DFT results

Calculations on alpha-diplatinum silicide with r2SCAN, from the Fermi surface yield an average unscreened plasma frequency of 7.36 eV.
Calculations on Mo7Bi7O30 (R3) (temperature: 300) with Boltzmann equation in r2SCAN+U yield an average phonon linewidth-to-frequency ratio at 300 K from the Boltzmann transport equation with r2SCAN+U of 9.40 %.